wurtzite ZnO [P63mc], F on O's site next to a vacancy of Zn, charge 0, spin 1/2, about C1 symmetry, nucleus: Zn with 4 O at 1.94 to 2.00 Å, 2.0 Å from the atom with the most spin, the higher in isotropic coupling's size of 2 such
functional: PBEsol on HSE06 geometries
⁶⁷Zn electric quadrupole coupling e²qQ/h: 10.9 MHz
Voronoi atomic spin population ρ: 0.013 electrons

diamond cubic Si, Zn–N defect pair (Zn_{Si}–N_{Si}), charge 0, spin 1/2, about Cs symmetry, nucleus: Zn with 3 Si at 2.39 to 2.48 Å and 1 N at 2.40 Å, part of the defect, 2.48 Å from the atom with the most spin
functional: HSE06
⁶⁷Zn electric quadrupole coupling e²qQ/h: -32.7 MHz
nuclear quadrupole coupling asymmetry η: 0.47
Voronoi atomic spin population ρ: 0.124 electrons
s-orbital spin population in the atom's PAW sphere: -0.004 electrons
spin-up minus spin-down p occupation in the atom's PAW sphere: 0.056 electrons
d contribution to the site's PAW-sphere spin magnetisation: 0.009 electrons

ZnGaInO4 [P2/m, #10], N–Li defect pair (N_{O}–Li_{Zn}), Ga and Zn ordered in rows, charge +1, spin 1/2, on the O site with 2 Ga and 2 Zn at a mean 2.03 Å, about C1 symmetry, nucleus: Zn with 4 O at 1.95 to 2.21 Å, 2.34 Å from the atom with the most spin
functional: DD-PBE0 on HSE06 geometries
remark: this charge is never the stable one
⁶⁷Zn electric quadrupole coupling e²qQ/h: 29.8 MHz
Voronoi atomic spin population ρ: 0.037 electrons